{"compound": "NbAs", "space_group": "I4_1md", "system": "lanthanum dissolved at low concentration", "method": "DFT-r2SCAN", "remark": "it replaces Nb", "enthalpy of solution at saturation [eV]": 3.83, "ΔV [Å³ per solute atom]": 19.8}
{"compound": "BaMg2Ti2O7 (110)", "space_group": "Imm2", "system": "top layer half a plane of O, then MgO, from the bulk band edges", "method": "DFT-HSE06", "VBM depth below vacuum [eV]": 7.1}
{"compound": "AlAsO4 (112)", "space_group": "I-4", "system": "top layer half a plane of O, then AlAs, from the bulk band edges", "method": "DFT-HSE06", "VBM depth below vacuum [eV]": 11.6}
{"compound": "zinc-blende ZnS", "system": "Sb_S defect", "method": "DD-RSH-CAM", "photoluminescence linewidth at 300 K for recombination of a conduction-band electron with the defect in charge state 0 [eV]": 0.40}